- N on Si's site near the interface of HfO2 on Si(001), 2.1 Å into the Si from interface 1, the upper (001) face of Si against HfO2: r²SCAN (remark: one site in one model; shallow levels aren't counted; includes a wider rearrangement of the stack; its depth differs with its charge) most stable defect charge state with the Fermi energy at the top of the silicon valence band 1 e, most stable charge state for a Fermi level at the Si conduction-band edge -1 e
- N DB with two Si back bonds near the Si$_{3}$N$_{4}$/GaN interfaces on the polar faces, amorphous Si$_{3}$N$_{4}$ on GaN(0001) (Ga face), interface no. 1, 5.4 Å from the interface into the Si$_{3}$N$_{4}$: HISS (remark: one site in one model; shallow levels aren't counted) thermodynamically stable charge state for E$_{F}$ at the GaN valence band maximum 1 e, stable charge state at the CBM of GaN -1 e
- metathesis reaction ZrF$_{4}$ + BCl$_{3}$ → ZrClF$_{3}$ + BCl$_{2}$F in the gas phase: PBE0-D3(BJ)//ωB97X-D3(BJ) (remark: not checked against measurements) heat of reaction ΔH at 298 K -36.6 kJ mol⁻¹
- (110) surface of GaAs with one OH group bonded to each outermost gallium and one hydrogen atom to each outermost arsenic, band of the Ga-O stretch of OH bonded to Ga (4 modes per cell) at the reacting site before the step O-H* + SiMe3(NMe2) → O-SiMe3* + HNMe2, A$_{cell}$ = 1.4 nm²: r2SCAN+rVV10 mean harmonic wavenumber weighted by IR intensity 629 cm-1, harmonic wavenumber ν̃ of the deuterated analogue (D instead of H) 638 cm-1
- amorphous multicomponent oxide with In, Ga and Zn cations in a mole ratio of 1:2:1, O atom (bonded to 1 In and 2 Ga at 1.84 to 2.27 Å), sample 5, generated by quenching, no defect introduced: LAK on r2SCAN geometries (remark: such values missed their lab check; a learned potential made the glass) C_Q(¹⁷O) -3.50 MHz
- m-HfO$_{2}$ (001) slab in vacuum (P21/c, 6 cation layers), (2×1) surface supercell, unpassivated, 2 In_Hf + 1 V_O per 53 Å², dopants in the central layers: one-shot HSE06 on r2SCAN+rVV10 orbitals and geometries (remark: not checked against measurements) solution energy per In, taking up bixbyite In$_{2}$O$_{3}$ and giving off monoclinic HfO$_{2}$ 1.012 eV per In
- hydroxylated β-Ga2O3(010), with 5.8 terminal OH and 5.8 bridging OH per nm², reaction O-H* + In(NMe2)3 → O-In(NMe2)2* + HNMe2 (first ligand exchange), 1.37 nm² cell: r2SCAN+rVV10 (remark: this method missed its lab check on barriers; a barrierless path may exist; a more strongly bound state lies off this path) ΔE‡ (from the adsorbed state) 0.37 eV
- Si dangling bond (backed by one Ge, one O and one Si) with added Cl near the interface of SiO2 on Si0.5Ge0.5(001) strained to Si, 0.7 Å from interface 2 on the Si$_{0.5}$Ge$_{0.5}$ side: r²SCAN (remark: one site in one model; the site was built around H, so may be tight; a lower structure may be missing; not checked against measurements) passivation energy referenced to molecular Cl$_{2}$ (negative = exothermic, E$_{F}$ at mid-gap of Si$_{0.5}$Ge$_{0.5}$) -1.54 eV, ΔE$_{pass}$ for HCl → 1/2 H$_{2}$ passivation (exothermic < 0), E$_{F}$ at midgap of Si$_{0.5}$Ge$_{0.5}$ -0.57 eV
- hafnon (HfSiO$_{4}$), N substituting for O paired with F substituting for O, most stable geometry for each charge state: r²SCAN (remark: the supercell may bias an open shell's anisotropy; not checked against measurements) dE_f/dε_∥ ((001) biaxial strain, tension positive, charge state +1, E$_{F}$ = E$_{VBM}$) -68 meV/%, dE_f/dε for uniaxial stress ∥ [100] (ε > 0 in tension, q = +1, E$_{F}$ = E$_{VBM}$, min. over orientations) -90 meV/%, strain coefficient of the formation energy (tension positive) for uniaxial loading along [100] with free lateral relaxation, most positive over orientations, charge +1, Fermi level at E$_{V}$ 25 meV/%
- a Ga vacancy near the interface of Al2O3 on As-terminated In0.5Ga0.5As(001), 2.4 Å into the In0.5Ga0.5As from interface 2, the lower As-terminated (001) face of In0.5Ga0.5As against Al2O3, at a site bonded to 4 As: r²SCAN (remark: one site in one model; one charge is only metastable; the defect moves or rebonds away from this site; not converged with the cell's size; the same calculation in HSE06 missed its lab check) ε(-1/-3) − E$_{VBM}$, In$_{0.5}$Ga$_{0.5}$As 0.84 eV
- GaAlSb2 (P-4m2), Co on Al's site, an ordered alloy: DD-RSH-CAM (remark: this charge state isn't settled) nearest-neighbour Co–Sb distance, charge state -1 2.65 Å, Co off-site displacement, q = -1 0.01 Å
- indium zinc oxide (amorphous, 1 In per 5 Zn), O atom (neighbours Zn at 1.89 Å (which has 4 O), Zn at 1.95 Å (4 O), Zn at 1.97 Å (4 O), Zn at 2.07 Å (4 O); 3.86 Å from the defect) at an O vacancy (charge 0; the missing O was bonded to 2 In and 2 Zn; nearest metals In at 1.5 Å, Zn at 2.0 Å, In at 2.5 Å, Zn at 2.5 Å and Zn at 3.3 Å): HSE06 on r2SCAN geometries (remark: such values missed their lab check; a learned potential made the glass; includes a lasting rearrangement of the glass) C_Q(¹⁷O) 1.42 MHz, EFG asymmetry parameter η 0.73
- h-BN (P63/mmc), C on N's site next to a vacancy of B, at the measured lattice, charge -1, spin 1/2, about C1 symmetry, nucleus: B with 3 N at 1.42 to 1.47 Å, 2.4 Å from the atom with the most spin: HSE (remark: a lower, rearranged state exists; in a test radical the isotropic part was over 25% off the all-electron value) ¹¹B Fermi contact term A$_{iso}$ 0.41 MHz, b(¹¹B) (A∥ = a + 2b) 1.69 MHz
- the aqueous cleavage of the Sn-O bond of Sn(CH3)2(OH)-OSn(OH)2CH3 (a cluster model of a tin-oxo resist) by HCl, 3 further explicit waters, etchant at 1 mol/L, its parts already together, a path on which the metal first binds the new group: ωB97M-V/SMD//B3LYP-D4 (remark: this method missed its lab check; no saddle was found, so a constrained structure stands in for it; includes the metal's uptake of water; the metal may hold too few waters; forms with a further bridge, which can be much lower, were left out) electronic energy of TS2 (Sn-O bond cleavage) relative to the separated reactants -95.1 kJ mol⁻¹
- the reaction NH3* → NH2* + H* on Mo(321) precovered with 3.6 N(CH3)2 per nm², 1.11 nm² cell: r2SCAN+rVV10//rev-vdW-DF2 (remark: the same calculation in rev-vdW-DF2 missed its lab check on clean surfaces' barriers; any barrier to entering the layer is left out) transition-state energy relative to the gas-phase reactant -0.15 eV
- ordered Hf$_{0.5}$Zr$_{0.5}$O$_{2}$ (Pc, No. 7), W substituting for Hf paired with Al substituting for Zr, polar orthorhombic phase, Hf and Zr in alternate (001) planes, charge -1, spin 1, about C1 symmetry, nucleus: Hf with 7 O at 2.05 to 2.24 Å, 3.46 Å from the atom with the most spin: HSE N↑ − N↓ in the atom's Voronoi cell 0.003 electrons, d contribution to the site's PAW-sphere spin magnetisation 0.002 electrons